r2SCAN + T-matrix and Boltzmann transport run on α-GaN, Mg at the Ga position, charge -1, no free-carrier scattering, 1e20 defects/cm³, averaged over directions (remark: this method missed its lab check on dopants that give free carriers; the defect's scattering is probably a little low) finished: loss of lattice thermal conductivity (LTC) at 300 K = 31 %, excess thermal resistivity at 300 K = 1.9 m K/kW
HSE06 (partly with r2SCAN force constants) + T-matrix and Boltzmann transport run on MgO (Fm-3m), Br on O's site, charge +1, no free-carrier scattering, 1e20 defects/cm³ (remark: the same calculation in r2SCAN missed its lab check on dopants that give free carriers; the defect's scattering is probably a little low) finished: loss of lattice thermal conductivity (LTC) at 300 K = 30 %, excess thermal resistivity at 300 K = 7.7 m K/kW
PBEsol (partly with r2SCAN force constants) + T-matrix and Boltzmann transport run on β-SiC, Mo at the C position, charge +2, Mo relaxed off the site, no free-carrier scattering, 1e20 defects/cm³ (remark: the same calculation in r2SCAN missed its lab check on dopants that give free carriers; the defect's scattering is probably a little low; may not be converged in the phonon mesh; from a small supercell, whose images affect the defect strongly) finished: loss of lattice thermal conductivity (LTC) at 300 K = 70 %, excess thermal resistivity at 300 K = 4.8 m K/kW
HSE06 (partly with r2SCAN force constants) + T-matrix and Boltzmann transport run on cubic InP (F4̄3m, cubic), Sn at the P position, charge -1, no free-carrier scattering, 1e20 defects/cm³ (remark: the same calculation in r2SCAN missed its lab check on dopants that give free carriers; the defect's scattering is probably a little low) finished: loss of lattice thermal conductivity (LTC) at 300 K = 60 %, excess thermal resistivity at 300 K = 21 m K/kW
r2SCAN + T-matrix and Boltzmann transport run on zinc-blende GeSi, Cr at the Si position, ordered model, neutral, 2 unpaired electrons, 1e20 defects/cm³ (remark: this method missed its lab check; leaves out scattering by the defect's spin or reorientation; the real, disordered material conducts heat much less well) finished: loss of lattice thermal conductivity (LTC) at 300 K = 61 %, excess thermal resistivity at 300 K = 12 m K/kW
PBEsol (partly with r2SCAN force constants) + T-matrix and Boltzmann transport run on wurtzite AlN, O interstitial, neutral, 1e20 defects/cm³, averaged over directions (remark: the same calculation in r2SCAN missed its lab check) finished: loss of lattice thermal conductivity (LTC) at 300 K = 45 %, excess thermal resistivity at 300 K = 2.6 m K/kW
PBEsol (partly with r2SCAN force constants) + T-matrix and Boltzmann transport run on cubic diamond (C), Fe interstitial, charge -1, 1 unpaired electron, no free-carrier scattering, 1e20 defects/cm³ (remark: the same calculation in r2SCAN missed its lab check on dopants that give free carriers; leaves out scattering by the defect's spin or reorientation; rough, as its spin state depends on the k-points; sensitive to a small gap between the defect's levels) finished: loss of lattice thermal conductivity (LTC) at 300 K = 87 %, excess thermal resistivity at 300 K = 3.0 m K/kW
HSE06 (partly with r2SCAN force constants) + T-matrix and Boltzmann transport run on BN (F4̄3m, cubic), Mg interstitial, charge +2, no free-carrier scattering, 1e20 defects/cm³ (remark: the same calculation in r2SCAN missed its lab check on dopants that give free carriers; the defect's scattering is probably a little low; from a small supercell, whose images affect the defect strongly) finished: loss of lattice thermal conductivity (LTC) at 300 K = 64 %, excess thermal resistivity at 300 K = 2.0 m K/kW
PBEsol (partly with r2SCAN force constants) + T-matrix and Boltzmann transport run on ZB InAs, F at the As position, neutral, F relaxed off the site, like an interstitial beside a vacancy, 1e20 defects/cm³ (remark: the same calculation in r2SCAN missed its lab check; the host's gap nearly or wholly closes in this functional; rough, as an atom is too loosely held to be harmonic) finished: loss of lattice thermal conductivity (LTC) at 300 K = 64 %, excess thermal resistivity at 300 K = 84 m K/kW
HSE06 (partly with r2SCAN force constants) + T-matrix and Boltzmann transport run on β-Ga₂O₃, Ge at the Ga position, tetrahedral Ga site, charge +1, no free-carrier scattering, 1e20 defects/cm³, averaged over directions (remark: the same calculation in r2SCAN missed its lab check on dopants that give free carriers; the defect's scattering is probably a little low; probably a little high, from the phonon mesh) finished: loss of lattice thermal conductivity (LTC) at 300 K = 2.9 %, excess thermal resistivity at 300 K = 1.8 m K/kW
r2SCAN + T-matrix and Boltzmann transport run on zinc-blende GaAs (F-43m), P on Ga's site, neutral, 1e20 defects/cm³ (remark: this method missed its lab check) finished: loss of lattice thermal conductivity (LTC) at 300 K = 62 %, excess thermal resistivity at 300 K = 38 m K/kW
HSE06 (partly with r2SCAN force constants) + T-matrix and Boltzmann transport run on ZnInGaO₄ (R3m, rhombohedral), Co at the Ga position, ordered model, neutral, 2 unpaired electrons, 1e20 defects/cm³, averaged over directions (remark: the same calculation in r2SCAN missed its lab check; leaves out scattering by the defect's spin or reorientation; the real, disordered material conducts heat much less well; probably a little high, from the phonon mesh) finished: loss of lattice thermal conductivity (LTC) at 300 K = 1.6 %, excess thermal resistivity at 300 K = 0.66 m K/kW